At the PBEsol level, Te on Sb's site in AlSb in F-43m (charge +1) shows a distance from Te to Al (the 4 nearest Al) of 2.76 Å and a stretching force constant between Te and Al (the 4 nearest Al) of 2.9 eV/Å².